formula, space group, functional, result
Mn2PaF11, C2/c, r²SCAN+U, formation enthalpy -3.2 eV/atom
hexagonal TaTi₂Zn₆, P6/mmm, r2SCAN meta-GGA, Ti 3d PDOS at EF (states/eV/Ti atom) 1.52; Ta 5d PDOS at EF (states/eV/Ta atom) 0.84; Zn 3d PDOS at EF (states/eV/Zn atom) 0.020
tetragonal CaPd₄Sn₃Sr₂, P4̄m2, r2SCAN meta-GGA, 4d-projected electron count per Pd site in the occupied bands 9.5; band center ε_4d − EF of occupied Pd states -3.12 eV; 5s-projected electron count per Sn site in the occupied bands 1.5; band center ε_5s − EF of occupied Sn states -7.51 eV; 5p-projected electron count per Sn site in the occupied bands 3.2; band center ε_5p − EF of occupied Sn states -2.48 eV
Cu3Au, Pmmn, r2SCAN meta-GGA, imaginary part of the dielectric constant due to interband transitions at 0.5 eV 82; imaginary part of the dielectric constant due to interband transitions at 0.75 eV 17; imaginary part of the dielectric constant due to interband transitions at 1 eV 6.7; imaginary part of the dielectric constant due to interband transitions at 1.25 eV 4.2; imaginary part of the dielectric constant due to interband transitions at 1.5 eV 4.6; imaginary part of the dielectric constant due to interband transitions at 2 eV 12
Mo4ZnAlC2, P-6m2, r2SCAN meta-GGA, position of the reflectivity dip 500 nm; dip reflectivity R_dip 43 %
K2LiGaAs2, Cmce, r2SCAN meta-GGA, mean energy of the filled arsenic 4s states measured from the valence band edge -9.89 eV; 4p-projected electron count per As site in the occupied bands 4.3; mean energy of the filled arsenic 4p states measured from the valence band edge -1.67 eV
monoclinic F₅TlZr, P2₁/c, r2SCAN meta-GGA, elastic stiffness C44 48.5 GPa; elastic stiffness C55 20.6 GPa; elastic stiffness C66 17.8 GPa; elastic stiffness C15 2.9 GPa; elastic stiffness C25 -11.0 GPa; elastic stiffness C35 -23.1 GPa
monoclinic HfNa₂Te₃, C2/m, r²SCAN+rVV10, splitting of the top two valence bands 0.01 eV
tetragonal MoNbO₆Sn, P4₂nm, r²SCAN+U, bulk elastic modulus 214 GPa
monoclinic Cu₂Ga₃Mg₄, C2/m, r2SCAN meta-GGA, bare conduction-electron plasma energy Ep 5.85 eV; minimum unscreened plasma energy over polarizations 5.14 eV; lowest plasmon frequency 13.44 eV; −ε′/ε″ (633 nm) 0.42; solar absorptivity of the opaque material 28 %; T_vis of a 10 nm film 16 %
triclinic C₈H₃B₂Br₄MnO₃, P1̄, HSE06 hybrid DFT, computed VBM–CBM gap 3.9 eV
orthorhombic CoGe₃Zr, Cmmm, r2SCAN meta-GGA, N(EF) 0.30 per eV per atom